## Os$_{2}$La$_{3}$Ca$_{3}$O$_{12}$ (P1)
r²SCAN results
energy of formation: -2.79 eV per atom

## Ni$_{3}$SiP$_{12}$ (R$\bar{3}$)
r²SCAN results
bulk modulus: 116 GPa

## Al$_{7}$Li$_{2}$O$_{2}$N$_{6}$F (I$\bar{4}$m2)
r²SCAN results
density: 3.04 g/cm³
energy above competing phases: 38 meV/atom
cohesive energy: 5.59 eV/atom

## NiCe$_{4}$Sb$_{4}$ (P$\bar{4}$3m)
r²SCAN results
volume: 30.4 Å³ per atom

## Ag$_{3}$AsSe$_{4}$ (I$\bar{4}$2m)
r²SCAN results
volume: 26.1 Å³ per atom

## InLiSiTeSe$_{3}$ (P1)
r2SCAN+rVV10 results
volume: 27.9 Å³ per atom

## (001)-oriented TaTi$_{4}$C$_{3}$N$_{2}$ surface (I4/mmm), slab: large
r²SCAN results
adsorption energy of H by r2SCAN: 0.44 eV

## (041)-oriented Zn$_{2}$NiCa surface (Cmcm), NM calculation
r²SCAN results
work function: 3.48 eV